[RPBE//r2SCAN+rVV10] germanium (100)-(2×1) surface whose dimers each carry one OH and one H, with OH always on the same side of the row, etch step (*Ge)2(*GeH)Ge(OH) + H2O(g) + H2O(g) → (*Ge)2Ge(OH)2 + *GeH2 + H2O(g) (H2O breaking the Ge-Ge dimer bond, with a second H2O as the proton's relay), at the Ge initially bonded to O at 1.80 Å and to Ge at 2.44, 2.45 and 2.51 Å, breaking its 2.51 Å bond, 1.28 nm² cell (remark: not checked against measurements): combined adsorption energy E_ads of both molecules in the pre-reaction complex (negative if favourable) = -0.53 eV, reaction energy from separated reactants to separated products = 0.48 eV, energy change on forming the adsorbed products from the separated reactants = 0.40 eV, desorption energy of the gas-phase product = 0.08 eV
[HSE06-D3(BJ)//r2SCAN+rVV10] amorphous SiO2 with 4.1 OH per nm², etch step (*O)3Si(OH) + HF(g) + HF(g) → (*O)3SiF + HF(g) + H2O(g) (HF replacing OH, with a second HF as the proton's relay), at a site where one Si atom starts bonded to O at 1.59, O at 1.61, O at 1.64, O at 1.65 Å, 1.45 nm² cell (remark: not checked against measurements; one patch of a glass that a learned potential made; one site of one small amorphous model; the surface is metastable, as it has a lower form): combined adsorption energy of the two reactant molecules before reaction (negative = exothermic) = -1.36 eV, reaction energy from the separated reactants to the separated products = -0.07 eV, minimum ΔE_rxn over the sites sampled (separated reactants → separated products) = -0.24 eV, energy of the adsorbed product state with respect to the separated reactants = -0.80 eV, desorption energy of the two gaseous products together = 0.74 eV
[HSE06-D3(BJ)//r2SCAN+rVV10] β-Si3N4(0001) with 6.0 NH2 and 6.0 NH per nm², etch step (*N)2(*NH)Si(OH) + H2O(g) + H2O(g) → (*N)(*NH)Si(OH)2 + *NH + H2O(g) (H2O breaking the Si-N back bond (to *N), with a second H2O as the proton's relay), 1.50 nm² cell (remark: not checked against measurements): combined adsorption energy E_ads of both molecules in the pre-reaction complex (negative if favourable) = -1.02 eV, reaction energy from separated reactants to separated products = 1.00 eV, net energy change from separated reactants to separated products at the best site located = 0.20 eV, energy change on forming the adsorbed products from the separated reactants = 0.69 eV
[r2SCAN+rVV10] OH-terminated Si(111) (one OH per top-layer Si), etch step (*Si)3Si(OH) + HF(g) + H2O(g) → (*Si)3SiF + H2O(g) + H2O(g) (HF replacing OH, with H2O as the proton's relay), 1.15 nm² surface cell (remark: not checked against measurements): combined adsorption energy E_ads of both molecules in the pre-reaction complex (negative if favourable) = -1.79 eV, reaction energy from separated reactants to separated products = -0.31 eV, energy change on forming the adsorbed products from the separated reactants = -1.53 eV, desorption energy E_des of both gas-phase products = 1.23 eV